According to PBEsol, LaAlO3 with the perovskite structure ((110) film, +2% epitaxial strain, C2/c structure, pseudocubic cell with a ≤ b) (remark: not checked against measurements) has a lattice constant a of 3.795 Å, a lattice constant b of 3.795 Å, a lattice constant c of 3.855 Å, a volume per formula unit of 55.50 Å³, a mean bond angle at the anions that join octahedra of 166.3 degrees and a largest deviation of a cell angle from 90° of 1.8 degrees.
According to harmonic transition-state theory on RPBE//rev-vdW-DF2, the reaction CH2CH(O)CHCH* + O* → CH2CH(O)CHC* + OH* on Ir(111) has a log10 of the forward rate constant in s⁻¹ (200 °C, per site at unit coverages) of 1.6, a log10 of the forward rate constant in s⁻¹ (300 °C, per site at unit coverages) of 3.6, a log10 of the forward rate constant in s⁻¹ (400 °C, per site at unit coverages) of 5.1 and a log10 of the backward rate constant in s⁻¹ (300 °C, per site at unit coverages) of 2.2.